1. O-vacancy defect near the interface of an amorphous SiO<sub>2</sub> film on amorphous InGaZnO<sub>4</sub>, z = 2.2 Å into a-InGaZnO<sub>4</sub> (z = 0 at interface 2), bonding neighbors: 1 Ga, 2 Zn: TASK (remark: one site in one model; shallow levels aren't counted; the defect moves or rebonds away from this site; a lower structure may be missing) stable charge state q at E<sub>F</sub> = E<sub>V</sub> (amorphous InGaZnO<sub>4</sub>) 2 e, thermodynamically stable charge state for E<sub>F</sub> at the a-InGaZnO<sub>4</sub> CBM 0.00 e